Computed values

When a substitutional Ge impurity at the Ga site (site 2 of 2) in GaAl₂P₃ (space group P3m1) (1 out of 8) is calculated with DD-r²SCANH (remark: doubtful), the calculated widest band gap in the vicinity of the Fermi level is 1.219 eV, the M_tot per cell is 0.500 μ_B and the highest spin magnetic moment among all atomic sites is 0.077 μ_B. When a substitutional Ru impurity at the In site in thortveitite-type In₂Si₂O₇ (1 out of 6) is calculated with AM05, the M_tot per cell is 1 μ_B and the highest spin magnetic moment among all atomic sites is 0.789 μ_B.